Crystal	Symmetry	Functional	Result
NaInGeTe4	I-4	r2SCAN+rVV10	volume 34.8 Å³ per atom
tantalum hemicarbide	P-31m	r2SCAN meta-GGA	states at the Fermi level 0.32 per eV per atom
ScNiAl3	Pnma	r2SCAN meta-GGA	volume 16.1 Å³ per atom
Li2GdScF8	I-4	HSE06 hybrid DFT	computed least direct gap 8.88 eV
Ag6NiF8	R-3	r2SCAN+U	mean Bader charge (Ag) 0.75 e; mean Bader charge (Ni) 1.47 e; mean Bader charge (F) -0.75 e
Zr3IrPt2Zn3	P-62m	r2SCAN meta-GGA	volume 17.2 Å³ per atom
AcReO4F2	P1	r2SCAN meta-GGA	volume 17.5 Å³ per atom
NbV2O6	P1	r2SCAN+U	bulk over shear modulus 2.06; longitudinal sound speed 7.25 km/s; transverse sound speed 3.93 km/s; mean sound speed 4.39 km/s; Debye temperature 580 K; minimum lattice thermal conductivity 1.7 W/(m K)